DFT results

HSE06 hybrid DFT run on Hf3ZrIn3 (P63/m), neutral Zr interstitial, 28-atom cell, from the pure elements (remark: doubtful: it includes the strain energy of another functional's geometry) finished: ΔEf = 4.3 eV
r2SCAN meta-GGA run on tetragonal In₃Pd₄Hf (I4/mmm) finished: lattice constant a = 4.657 Å, c-axis length = 12.93 Å, calculated density = 11.24 g/cm³, average nearest-neighbour interatomic distance = 2.824 Å, shortest interatomic contact = 2.816 Å
HSE06 hybrid DFT run on triclinic Ga₄Cu₇Au₃ (P1̄), neutral copper vacancy (next to 1 Au, 6 Cu and 4 Ga), 28-atom host supercell finished: density of electronic states g(E) within roughly 0.4 eV on either side of the Fermi level = 0.241 states/eV per atom
EV93 run on tetragonal GaHg₂AgTe₄ (I4̄2m), antimony replacing tellurium, 1 of 16 replaced finished: calculated energy separation between the highest filled and lowest empty states = 0.000 eV